crystal, case, method, remark, defect-induced initial-state Ti 2p binding-energy shift for one atom 2.1 Å from the defect center (3rd highest value among 3 site types at that distance) [eV], initial-state Ti 2p core-level shift (CLS) in binding energy due to the defect for a single atom at 2.1 Å from its centre (2nd highest in value of 3 inequivalent sites there) [eV], "defect-induced Ti 2p core-level binding energy shift (initial-state approximation, single atom at 2.1 Å from the defect centre, highest-valued of 3 groups there) [eV]", defect-induced initial-state Ti 2p core-level shift for one atom 2.2 Å from the defect center [eV], defect-induced initial-state Ti 2p core-level shift for one atom 2.3 Å from the defect center [eV], defect-induced initial-state N 1s core-level shift for one atom 2.5 Å from the defect center [eV]
TiN(001)/m-HfO2(010)/TiN(001) stack with 3.7 extra O atoms per nm², "interstitial O (2.3 Å into the electrode from the electrode's outer plane; nearest its centre are O at 0.0 Å, Ti at 2.1 Å and Ti at 2.1 Å) in a stack", PBEsol on r²SCAN geometries, atoms' shifts narrowly missed their lab check; one small model of the interface; includes a wider rearrangement of the stack; atoms move off their sites, -0.02, 0.05, 0.18, 0.11, 0.12, 0.28